| crystal | case | method | remark | result |
|---|---|---|---|---|
| a-HfO2 with a surface OH coverage of 6.7 per nm² | reaction O-H* + Hf(NMe2)4 → O-Hf(NMe2)3* + HNMe2 (Hf(NMe2)4 = tetrakis(dimethylamido)hafnium) at a full inhibitor layer of butylamine (bound by BuNH2 + OH* → C4H10N* + H2O; 4.2 per nm²), less one molecule per cell,, 1.19 nm² cell | rev-vdW-DF2//r²SCAN+rVV10 | not checked against measurements; from a constrained structure, not a true saddle; one patch of a glass that a learned potential made; the top may be a constrained point on the way into the layer | ETS relative to the separated reactants -0.21 eV; shift of the transition-state energy by the inhibitor, inhibited less uninhibited surface, each at its best site 1.46 eV |
| amorphous SiO2 of low density | reaction Si-O + HF → Si-F + H-O of one molecule with one Si-O bond, at one 1.62 Å bond picked for a low transition state, with the attacked Si bonded to 4 O, and the leaving O to 2 Si at an angle of 129° to the bond | r²SCAN+rVV10 | barely checked against measurements; the glass is a bond-switching model; probably about 0.2 eV too low, to judge by coupled cluster on molecules; the attacked bond doesn't fully break | E(TS) − E(free molecule) − E(empty glass) 0.35 eV; energy barrier relative to the most stable pre-reaction complex at the bond 0.72 eV |
| amorphous Si3N4, surface groups: 4.3 NH2/nm² + 4.3 NH/nm² | reaction N-H* + Ru(EtCp)2 → N-Ru(EtCp)* + EtCpH (Ru(EtCp)2 = bis(ethylcyclopentadienyl)ruthenium) at a full inhibitor layer of dichlorodimethylsilane (bound by SiMe2Cl2 + H* → SiC2H6Cl* + HCl; 2.6 per nm²), less one molecule per cell,, 1.16 nm² cell | rev-vdW-DF2//r²SCAN+rVV10 | not checked against measurements; its edge-sharing tetrahedra may be unusually reactive; one patch of a glass that a learned potential made; the slab has a lower form | ETS relative to the separated reactants 1.90 eV; activation barrier from the adsorbed state 2.72 eV; shift of the transition-state energy by the inhibitor, inhibited less uninhibited surface, each at its best site 0.27 eV; ΔE, separated reactants → adsorbed products 0.90 eV; ΔEr for non-interacting reactants going to non-interacting products 1.95 eV |
| a-Al2O3 with a surface OH coverage of 7.2 per nm² | reaction O-[C3H9Si]* + MoOF4 → O-MoOF3* + [C3H9Si]F at a full inhibitor layer of (dimethylamino)trimethylsilane (bound by SiMe3(NMe2) + H* → SiC3H9* + C2H7N; 2.7 per nm²), 1.11 nm² cell | r²SCAN+rVV10 | not checked against measurements; an unconfirmed saddle; one patch of a glass that a learned potential made; the slab has a lower form | ETS relative to the separated reactants 0.09 eV; activation barrier from the adsorbed state 0.90 eV |
| bare Cu(111) | reaction AlMe2(OiPr) → C5H12AlO* + H* (by C-H scission; AlMe2(OiPr) = isopropoxodimethylaluminium) at a full inhibitor layer of acetylacetone (enol) (bound by Hacac → C5H7O2* + ½ H2; 2.7 per nm²), 1.48 nm² cell | r²SCAN+rVV10 | not checked against measurements; the inhibitors move aside, over an unknown barrier | ETS relative to the separated reactants 0.81 eV; activation barrier from the adsorbed state 2.07 eV; shift of the transition-state energy by the inhibitor, inhibited less uninhibited surface, each at its best site 1.55 eV; ΔE, separated reactants → adsorbed products -1.23 eV |
| clean W(110) | reaction HfCl4 → HfCl3* + Cl* at a full inhibitor layer of butylphosphonic acid (bound by BuPO3H2 → PC4H10O3* + ½ H2; 5.4 per nm²), 1.48 nm² cell | rev-vdW-DF2//r²SCAN+rVV10 | not checked against measurements; the inhibitors move aside, over an unknown barrier; the top may be a constrained point on the way into the layer | ETS relative to the separated reactants 1.59 eV; shift of the transition-state energy by the inhibitor, inhibited less uninhibited surface, each at its best site 4.21 eV |
| bare Mo(110) | reaction Mo(PhEt)2 → C16H19Mo* + H* (by C-H scission; Mo(PhEt)2 = bis(ethylbenzene)molybdenum) at a full inhibitor layer of bis(dimethylamino)dimethylsilane (bound by SiMe2(NMe2)2 → SiC6H17N2* + ½ H2; 2.0 per nm²), 1.54 nm² cell | rev-vdW-DF2//r²SCAN+rVV10 | not checked against measurements; a structure isn't fully relaxed; the inhibitors move aside, over an unknown barrier | ETS relative to the separated reactants 0.79 eV; shift of the transition-state energy by the inhibitor, inhibited less uninhibited surface, each at its best site 3.88 eV; ΔE, separated reactants → adsorbed products -0.23 eV |
| amorphous Si40O70 cell representing SiOₓ at x = 1.75 | reaction Si-O + H2O → Si-OH + H-O of one molecule with one Si-O bond, at one 1.62 Å bond picked as typical, with the attacked Si bonded to 4 O, and the leaving O to 2 Si at an angle of 125° to the bond | r²SCAN+rVV10 | barely checked against measurements; the glass is a bond-switching model; probably about 0.2 eV too low, to judge by coupled cluster on molecules; the highest of 2 saddles | E(TS) − E(free molecule) − E(empty glass) 1.15 eV; energy barrier relative to the most stable pre-reaction complex at the bond 1.64 eV |
| clean TiN(100) | reaction RuO4 → RuO3* + O* at a full inhibitor layer of CF3COOH (bound by CF3COOH → C2O2F3* + ½ H2; 5.6 per nm²), 1.78 nm² cell | optB88-vdW//r²SCAN+rVV10 | not checked against measurements; other bonds change too; the inhibitors move aside, over an unknown barrier; the top may be a constrained point on the way into the layer | ETS relative to the separated reactants 1.83 eV; shift of the transition-state energy by the inhibitor, inhibited less uninhibited surface, each at its best site 7.89 eV |
| amorphous TiO2 with 4.1 OH per nm² | reaction O-H* + Ru(EtCp)2 → O-Ru(EtCp)* + EtCpH (Ru(EtCp)2 = bis(ethylcyclopentadienyl)ruthenium) at a full inhibitor layer of acetylacetone (enol) (bound by Hacac + OH* → C5H7O2* + H2O; 2.0 per nm²), 1.46 nm² cell | rev-vdW-DF2//r²SCAN+rVV10 | not checked against measurements; from a constrained structure, not a true saddle; one patch of a glass that a learned potential made | ETS relative to the separated reactants 1.96 eV; activation barrier from the adsorbed state 2.92 eV; shift of the transition-state energy by the inhibitor, inhibited less uninhibited surface, each at its best site 1.51 eV |
| clean Ru(0001) | reaction Hf(MeCp)2Me(OMe) → Hf(MeCp)2(OMe)* + Me* (Hf(MeCp)2Me(OMe) = methoxo(methyl)bis(methylcyclopentadienyl)hafnium) at a full inhibitor layer of butylphosphonic acid (bound by BuPO3H2 → PC4H10O3* + ½ H2; 5.7 per nm²), less one molecule per cell,, 1.57 nm² cell | rev-vdW-DF2//r²SCAN+rVV10 | not checked against measurements; a surface atom is drawn up, over an unknown barrier; from a constrained structure, not a true saddle; its electronic state is in doubt; the reference layer relaxed to a lower form | ETS relative to the separated reactants 7.22 eV; activation barrier from the adsorbed state 7.95 eV; shift of the transition-state energy by the inhibitor, inhibited less uninhibited surface, each at its best site 8.43 eV |
| SiO2 (amorphous, Si:OH = 6:1, model formula Si36O75H6) | reaction Si-OH + H2 → Si-H + H2O of one molecule with one Si-OH bond, at one 1.62 Å bond picked for a low transition state, with the attacked Si bonded to 4 O, and the leaving O to 1 H and 1 Si at an angle of 114° to the bond | rev-vdW-DF2 on r²SCAN+rVV10 geometries | barely checked against measurements; the glass is a bond-switching model; probably about 0.2 eV too low, to judge by coupled cluster on molecules; the highest of 2 saddles | E(TS) − E(free molecule) − E(empty glass) 2.11 eV; energy barrier relative to the most stable pre-reaction complex at the bond 2.23 eV |